First-principles data

According to transition-state theory on optB88-vdW//r2SCAN+rVV10, the reaction C4H11O2Si* + H* → C4H10 + H2O2Si* at a full inhibitor layer of butyltrihydroxysilane (bound by Si(nBu)(OH)3 + H* → SiC4H11O2* + H2O; 2.8 per nm²) on amorphous SiO2 surface bearing 4.1 OH groups per nm² (slab cell with a surface area of 1.45 nm²) (remark: r2SCAN+rVV10 missed its lab check on layers' densities and losses; a higher saddle may lie on the way; one patch of a glass that a learned potential made; the slab has a lower form; with estimated vibrations) has a lg(r_net / s⁻¹) per site, competing pathways excluded, T = 150 °C of -17.5, a lg(r_net / s⁻¹) per site, competing pathways excluded, T = 250 °C of -11.7, a lg(r_net / s⁻¹) per site, competing pathways excluded, T = 350 °C of -7.7 and a lg(r_net / s⁻¹) per site, competing pathways excluded, T = 450 °C of -4.9.